With HSE06 hybrid DFT, we obtain for W₄Mo₃ (R3̄m, rhombohedral) (+1.2% biaxial strain in the (0001) plane) a DOS near EF (about ±0.2 eV) of 0.374 states/eV per atom, an E_strained − E_unstrained of 7.853 meV atom⁻¹ and a mean in-plane stress (negative in compression) of 6.410 GPa.

Calculations on TiCu2Al (Fm-3m) (+2.4% biaxial strain in the (111) plane) with HSE06 hybrid DFT yield a DOS near EF (about ±0.2 eV) of 0.326 states/eV per atom and a mean Fermi speed of 6.802 10⁵ m/s.

With r2SCAN meta-GGA, we obtain for Y₃ScGeBiSe₂ (Pm, monoclinic) a DOS near EF (about ±0.2 eV) of 0.273 states/eV per atom.

With r2SCAN+D3(BJ)-ATM+SOC, we obtain for TaPt₂Se₃Te₃ (Cm, monoclinic) (at 2 GPa) a DOS near EF (about ±0.2 eV) of 0.489 states/eV per atom.

Calculations on Nb₂Se₃ (P2₁/m, monoclinic) (+3.6% biaxial strain in the (100) plane, other dimensions held) with HSE06 hybrid DFT yield a DOS near EF (about ±0.2 eV) of 0.400 states/eV per atom, an E_strained − E_unstrained of 30.16 meV atom⁻¹ and a mean in-plane stress (negative in compression) of 5.715 GPa.

Calculations on ZrTiNi₂Ge₄ (P4mm, tetragonal) with DFT-LDA yield a DOS near EF (about ±0.2 eV) of 0.693 states/eV per atom.

With DFT (PBEsol), we obtain for Fe₇InN₂ (Fm3̄m, cubic) (+0.75% biaxial strain in the (001) plane) a DOS near EF (about ±0.2 eV) of 1.282 states/eV per atom, a spin polarization P close to the Fermi level of -32.32 %, a largest local spin magnetic moment μ_spin of 3.010 μB, an E_strained − E_unstrained of 1.006 meV atom⁻¹ and a mean in-plane stress (negative in compression) of 1.891 GPa.

Experiment gives Mn3Pt (cubic, Pm-3m) an ordered moment of 3 μB (for Mn, 77 K). Calculations on Mn₃Pt (Pm3̄n, cubic) (spins parallel) with BLYP yield a DOS near EF (about ±0.2 eV) of 1.426 states/eV per atom, a spin polarization P close to the Fermi level of -3.02 % and a largest local spin magnetic moment μ_spin of 0.596 μB.

Calculations on CoAuCu3In (P3m1) (on the lattice of PdAuCu3In) with r2SCAN meta-GGA yield a DOS near EF (about ±0.2 eV) of 0.369 states/eV per atom, a spin polarization P close to the Fermi level of -21.08 % and a largest local spin magnetic moment μ_spin of 1.972 μB.

With BEEF-vdW, we obtain for PbHgS₂ (P4/mmm, tetragonal) (on the lattice of PbCdS2) a DOS near EF (about ±0.2 eV) of 0.237 states/eV per atom and a mean Fermi speed of 6.258 10⁵ m/s.

With WC, we obtain for Fe₃CoSi₄ (R3, rhombohedral) (+3.6% biaxial strain in the (0001) plane) a DOS near EF (about ±0.2 eV) of 0.799 states/eV per atom, a spin polarization P close to the Fermi level of -12.41 % and a largest local spin magnetic moment μ_spin of 0.750 μB.

Calculations on ordered TiSi₀.₆Ge₀.₄ (Cm, monoclinic) (on the lattice of Sn5Si3Ge2) with r2SCAN+rVV10 yield a DOS near EF (about ±0.2 eV) of 1.012 states/eV per atom.

Calculations on Ti₃WCN₂ (Imm2, orthorhombic) with r2SCAN meta-GGA yield a DOS near EF (about ±0.2 eV) of 0.405 states/eV per atom.

Calculations on Sn₂Te₂Se (Cmc2₁, orthorhombic) (-2.25% uniaxial strain along [100], other dimensions held) with BEEF-vdW yield a DOS near EF (about ±0.2 eV) of 0.476 states/eV per atom.

Calculations on BaAu₂Al₂ (P4/nmm, tetragonal) (at 2 GPa) with TM yield a DOS near EF (about ±0.2 eV) of 0.604 states/eV per atom.

With r2SCAN meta-GGA, we obtain for alpha-Sr2VO4 (I4/mmm) (-0.5% biaxial strain in the (100) plane) a DOS near EF (about ±0.2 eV) of 0.287 states/eV per atom, a spin polarization P close to the Fermi level of 96.74 %, a largest local spin magnetic moment μ_spin of 0.994 μB, an E_strained − E_unstrained of 0.709 meV atom⁻¹ and a mean in-plane stress (negative in compression) of -1.426 GPa.